According to HSE06, TiV5 (space group Cmmm, No. 65) has a theoretical band gap of 0.00 eV. At the HSE06 level, MgLaAgSi2 (space group I-4m2, No. 119) shows a theoretical band gap of 0.00 eV. According to PBEsol, TiNiCu2 (space group P21/m) (+1% biaxial strain in the (001) plane) has a theoretical band gap of 0.00 eV. At the B1WC level, SnZnSe2 (space group P3m1, No. 156) shows a theoretical band gap of 0.95 eV.